SrLuReH6 (F-43m), gap: HSE06 | the Bethe-Salpeter equation (on r²SCAN's bands, from HSE06's gap) | optical gap (first bright exciton, based on the HSE06 fundamental gap) 2.77 eV